Calculated properties

a 2-atom Ir cluster on Ge(100)-(2×1), with one H on each dimer atom, lowest form found, including any reaction with the surface by DFT-PBEsol (remark: the same calculation in r2SCAN+rVV10 missed its lab check; may include a change of the surface itself; it reacts with the surface, and a lower structure may well be missing) -> average adatom–adatom binding energy per atom of the cluster, isolated-adatom reference (positive = attractive) 0.79 eV, energy per atom above the bulk-metal reference 1.36 eV, per-atom atomisation energy of the adsorbed cluster into gas-phase atoms, leaving the clean slab 7.02 eV
fourth transition state in the aqueous oxidation of the Ge-Sn bond of GeF3-SnH3 (a cluster model of GeSn) by H2O2, 3 further explicit waters, etchant at 1 mol/L, multistep oxidation; at this point: Sn-O forms and Sn-O breaks by B3LYP-D4/C-PCM -> d(Ge–Sn) for the bond to the leaving group 6.126 Å, unsigned wavenumber of the imaginary mode 42 cm-1
NH3⁺ + Ag + 2e⁻ fragmentation channel of gas-phase Ag(NH3) under electron ionization by PBE0-D3(BJ)//ωB97X-D3(BJ) (remark: not checked against measurements) -> thermochemical threshold Eth(0 K) 10.26 eV
gaseous WCl5(OH2), name: aquapentachlorotungsten by B2GP-PLYP-D3(BJ)//ωB97X-D3(BJ) (remark: not checked against measurements; a structure keeps a stray imaginary mode) -> adiabatic ionization energy (AIE) 7.97 eV
HfH⁻ formation by electron attachment to gas-phase Hf(O)H with loss of a neutral oxygen atom by PBE0-D3(BJ)//ωB97X-D3(BJ) (remark: not checked against measurements) -> thermochemical threshold Eth(0 K) 7.37 eV
bare Ir(111), reaction SiMe3(NMe2) → C5H14NSi* + H* (by C-H scission; SiMe3(NMe2) = (dimethylamino)trimethylsilane), 1.02 nm² cell, gas at 10 Pa by transition-state theory on rev-vdW-DF2//r2SCAN+rVV10 (remark: this method missed its lab check on sticking probabilities; assumes that the H is carried off) -> log10(r_net / s⁻¹) per site at 150 °C, competing reactions neglected 4.3, log10(r_net / s⁻¹) per site at 250 °C, competing reactions neglected 3.3, log10(r_net / s⁻¹) per site at 350 °C, competing reactions neglected 2.3, log10(r_net / s⁻¹) per site at 450 °C, competing reactions neglected 1.6
AlAs (aluminum arsenide), C dopant on an Al site, 1×10²⁰ cm⁻³ of defects in the -1 charge state, neglecting phonon-carrier scattering by r2SCAN + T-matrix and Boltzmann transport (remark: this method missed its lab check on dopants that give free carriers; the defect's scattering is probably a little low) -> thermal conductivity (lattice part, 200 K) 54.5 W/(m K), thermal conductivity (lattice part, 400 K) 33.0 W/(m K), thermal conductivity (lattice part, 600 K) 23.8 W/(m K)
clean W(110) single-crystal surface, ordered monolayer of the alkyne C20H38 (R-C≡CH → RCC* + ½ H2, R = octadecyl) by BEEF-vdW on rev-vdW-DF2 geometries (remark: this kind of calculation missed its lab check) -> grafting density giving the lowest per-molecule energy (of 3.54, 4.04 and 4.72) 3.54 molecules/nm²